Computed values

Crystal; Symmetry; System; Method; Remark; Result
amorphous InGaZnO4 (cooled at 3 K/ps); -; Ga atom (bonded to 4 O at 1.81 to 1.88 Å), defect-free, quenched sample 1; LAK on r2SCAN geometries; "such values missed their lab check; a learned potential made the glass"; C_Q(⁷¹Ga) -12.6 MHz
amorphous indium-zinc oxide (5:1 In:Zn); -; "In atom (neighbours O at 2.09, 2.13, 2.14, 2.20, 2.26 and 2.47 Å; nearest metal In at 3.01 Å; 3.71 Å from the defect) at interstitial H (charge 0; as H on metal; nearest metals In at 2.0 Å, In at 2.1 Å, Zn at 3.1 Å, In at 3.2 Å and In at 3.5 Å)"; r²SCAN; "a learned potential made the glass; the structure isn't a minimum in HSE06; this form is never the stable one in HSE06"; "integrated s spin density within the atom's PAW sphere -0.003 electrons; p component of the local spin magnetization in the PAW sphere -0.001 electrons; d-projected spin population within the atomic PAW sphere 0.002 electrons"
gas-phase dissociation GeCl(NMe2)2⁺ → Ge(NMe2)2 + Cl⁺; -; -; ωB97M-V//ωB97X-D3(BJ); not checked against measurements; 0 K dissociation energy 8.74 eV
Mo; Im-3m; impurity-diffusion jump of one silver atom into a neighboring molybdenum vacancy, jump vector (0.5, 0.5, 0.5) in fractional coordinates, jump length 2.73 Å; GGA-PBEsol; not checked against measurements; saddle-point energy relative to the initial state 0.60 eV